Simulation summary

We ran r2SCAN+rVV10 on one Ar atom in amorphous SiO2 of low density (at one cell's bottleneck, in a ring of 8 Si and 8 O atoms, centred 2.74 Å from the nearest atom of the undisturbed glass, closest contact Ar to O 2.90 Å) (remark: the glass is a bond-switching model) and found that its length of the hop over the barrier is 5.2 Å, its largest net move of an atom of the glass in the hop over the barrier is 0.0 Å, its barrier of that single hop from its shallower side (at coarser settings) is 0.26 eV and its barrier of that single hop from its deeper side (at coarser settings) is 0.27 eV.
When NCCN on Ru(0001) is calculated with rev-vdW-DF2 (remark: this method missed its lab check), the formation energy (against NH3(g), CH4(g) and H2(g)) is 4.54 eV.
When the band of the antisymmetric Si-Cl stretch of Cl bonded to Si (one mode per cell) at the reacting site after the step SiH2Cl2(g) → SiHCl2* + H* (at the two atoms of one dimer (bare Si and bare Si)) on clean Si(001)-2×1 (2.4 nm² cell) is calculated with rev-vdW-DF2 (remark: not checked against measurements; the product may have lower forms), the infrared intensity (per cell, field normal to the surface) is 0.1 km/mol.
We ran r2SCAN-D4/SMD//B3LYP-D4 on the aqueous cleavage of the Ti-O bond of Ti(OH)2F-OTi(OH)3 (a cluster model of TiO2) by HF (3 further explicit waters, etchant at 1 mol/L, a path on which the metal first binds the new group) (remark: this method missed its lab check; the change with temperature is unreliable; the metal has fewer neighbors than in many solids, so may react far more easily than its film; the metal may hold too few waters; ωB97M-V's barriers on metals are below measured ones; forms with a further bridge, which can be much lower, were left out) and found that its log10 of the Eyring rate per bond in s⁻¹ (80 °C, 1 mol/L of etchant) is 5.8.
When Ti(cyclo[CCHCHCHCH])(N(CH3)2)3 adsorbed on Si-terminated C49-TiSi2(021) (axes a < c < b) is calculated with rev-vdW-DF2, the longest Ti-C bond length within the adsorbate is 2.60 Å and the longest C-C bond length within the adsorbate is 1.44 Å.
We ran PBEsol on r2SCAN geometries on Nb diffusion via vacancies in Mo in #229 (substitutional on the Mo site, paired with V_Mo) (remark: not checked against measurements) and found that its migration barrier (in all three dimensions) is 1.26 eV, its top of the highest hop in which the guest moves (above the lowest guest-vacancy pair) is 1.08 eV and its solute-vacancy binding energy (positive if they attract) is -0.01 eV.
When a 2-atom Rh cluster on β-Si3N4(10-10) with 4.5 NH2 and 4.5 NH per nm² (before reaction with the surface) is calculated with HSE06+D3(BJ)//r2SCAN+rVV10 (remark: the same calculation in r2SCAN+rVV10 missed its lab check; may include a change of the surface itself; an atom lies within the surface), the energy of the heaped or upright form less the flat-lying form is -0.19 eV.
We ran rev-vdW-DF2 on the reaction AlH(CH3)2Cl* → AlH(CH3)Cl* + CH3* on Al/Ni-terminated NiAl(110) (remark: an earlier saddle may be higher) and found that its Al-C distance in the transition state (breaking bond) is 2.83 Å, its magnitude of the transition state's imaginary frequency (rigid slab) is 85 cm-1, its net Bader charge on the adsorbate in the transition state is -0.85 e and its zero-point correction to the forward barrier is 0.00 eV.
We ran r2SCAN+rVV10 on rev-vdW-DF2 geometries on an ordered monolayer of the phosphonic acid C6H7O3P (R-PO(OH)2 → RPO3H* + ½ H2, R = phenyl) on bare Cu(100) (remark: not checked against measurements; a small difference, which magnifies errors) and found that its reaction energy per added molecule (on going from 3.94 to 4.51 per nm², negative if favourable) is -2.0 eV.
When cyclo[CH(SiI3)CHCHCHCH](ad) → C5H5(ad) + SiI3(ad) on MoSi2(112) (tetragonal, Si-terminated, C5H5 = cyclopentadienyl) is calculated with harmonic transition-state theory on rev-vdW-DF2 (remark: this method missed its lab check on barriers), the log10 of the forward rate constant in s⁻¹ (200 °C) is 2.0, the log10 of the forward rate constant in s⁻¹ (300 °C) is 4.2, the log10 of the forward rate constant in s⁻¹ (400 °C) is 5.7 and the log10 of the reaction probability per collision from the gas (300 °C) is 0.0.
We ran DFT-LDA on an antiparallel WS2-on-MoS2 heterobilayer with AbA CbC stacking (stacking read from the bottom up, capitals denote anions, lattice-matched by strain, electrostatically doped in a symmetric double-gate geometry, carrier temperature 300 K, ions clamped) (remark: not checked against measurements; rough if the carriers fill a light pocket) and found that its Fermi level minus the valence band maximum with 3×10¹³ holes per cm² is -59 meV, its Fermi level minus the valence band maximum with 1×10¹³ holes per cm² is -4 meV, its Fermi level minus the valence band maximum with 0.3×10¹³ holes per cm² is 35 meV, its Fermi level minus the conduction band minimum with 0.3×10¹³ electrons per cm² is -71 meV, its Fermi level minus the conduction band minimum with 1×10¹³ electrons per cm² is -47 meV and its Fermi level minus the conduction band minimum with 3×10¹³ electrons per cm² is -14 meV.
We ran HSE06 (relaxed in HSE06) on fluorine incorporated in place of oxygen in the amorphous InGaZnO4 network (n-type limit (EF at the CBM), chemical potentials set by ½F2 and ½O2, original first shell of the O site: Ga at 1.91 Å, In at 2.14, 2.26 and 2.33 Å) (remark: a learned potential made the glass; not checked against measurements; one site in one model) and found that its formation energy (charge +1) is -0.87 eV and its formation energy (charge -1) is 1.33 eV.